Calculated properties

PBEsol on HSE06 geometries gives N at an interstitial site in wurtzite ZnO [P63mc] (charge +2, spin 1/2, about Cs symmetry, nucleus: Zn with 3 O at 1.92 to 1.93 Å, 2.92 Å from the atom with the most spin, mean of 2 alike) (remark: this charge is never the stable one; the isotropic part lacks core polarization) an isotropic ⁶⁷Zn hyperfine coupling a of 7.10 MHz and an axial ⁶⁷Zn hyperfine coupling b (A∥ = a + 2b) of 0.82 MHz.
r2SCAN on HSE06 geometries predicts that a P dopant on an O site in InGaZnO4 [P2/m] (Ga and Zn ordered in rows, charge 0, spin 1/2, on the O site with 2 Ga and 2 Zn at a mean 2.03 Å, about Cs symmetry, nucleus: Zn with 4 O at 1.92 to 2.04 Å and 1 P at 2.42 Å, 2.42 Å from the atom with the most spin) (remark: this charge is never the stable one; the isotropic part lacks core polarization) has an isotropic ⁶⁷Zn hyperfine coupling a of 16.8 MHz and an axial ⁶⁷Zn hyperfine coupling b (A∥ = a + 2b) of 8.08 MHz.